DFT results

compound; functional; result
LiCoO2(0001) (R-3m)/Ca4Bi2O(001) (I4/mmm) heterojunction; r²SCAN+rVV10 with HSE06 band edges; "valence band offset (film relative to the substrate) -4.11 eV; conduction band offset (film relative to the substrate) -0.780 eV"
Rh(111)/GaPO4(01−12) stack; r²SCAN+rVV10 with HSE06 band edges; electron injection barrier 2.49 eV